Formula & Space group & Case & Functional & Remark & Electron affinity (EA) [eV] & expt. \\
\hline
yttrium chloride YCl$_3$ & C2/m & two-dimensional structure, 2 monolayers & DFT (LDA) & - & 3.92 & - \\
α-quartz GeO$_2$(0001) surface & - & d$_{slab}$ = 9.5 Å & DFT-PBEsol & - & 4.72 & - \\
Sn$_3$Se$_5$S & - & two-dimensional structure & HSE06@PBE & doubtful & 4.95 & - \\
Ga2AlP2As & P3m1 & (11-20) surface, 5.9 Å film & DFT-PBE & - & 4.89 & - \\
tungsten chromium molybdenum oxide W$_2$CrMoO$_{12}$ & Cm & two-dimensional structure, layer number N = 1 & rVV10 & doubtful & 7.00 & - \\
NbOBrI & C2 & two-dimensional structure, 2 monolayers & DFT (LDA) & - & 4.80 & - \\
hafnium zirconium oxide HfZrO$_4$ & P2$_1$/c & (001) slab, d$_{slab}$ = 10.8 Å & HSE06@PBE & - & 2.42 & - \\
Bi$_2$OS$_2$ & - & two-dimensional structure & HSE03 & - & 3.97 & - \\
potassium bismuth sulfide KBiS$_2$ & P4/mmm & (110) slab, d$_{slab}$ = 11.8 Å & HSE03 & doubtful: the step to a band edge, which was taken from another method's bands, may not hold here & 4.08 & - \\
Zn$_5$S$_3$SeTe(100) surface & Imm2 & d$_{slab}$ = 8.0 Å & PBEsol+D3(BJ) & - & 3.48 & - \\
indium telluride InTe & P6$_3$/mmc & two-dimensional structure, layer number N = 1 & HSE06@PBE & - & 3.58 & - \\
Al3P2As & I-4m2 & (100) surface, 5.9 Å film & DFT-PBE & - & 5.11 & - \\
niobium rhenium sulfide NbReS$_4$ & - & Ta atom occupying a Nb lattice site (Ta$_\text{Nb}$) in a sheet, doped with 16.7% tantalum & DFT-PBEsol & - & 4.40 & - \\
indium antimonide InSb & Pa-3 & (001) slab, d$_{slab}$ = 7.9 Å & DFT-PBEsol & - & 3.98 & InSb (cubic, F-43m): electron affinity = 4.59 eV \\
magnesium mercury zinc sulfide MgHgZn$_2$S$_4$ & P3m1 & (11-20) slab, d$_{slab}$ = 9.8 Å & DFT-PBEsol & - & 4.16 & - \\
lead cadmium selenide Pb$_3$Cd$_2$Se$_5$ & C2/m & (010) slab, d$_{slab}$ = 12.0 Å & DFT-PBEsol & - & 3.79 & - \\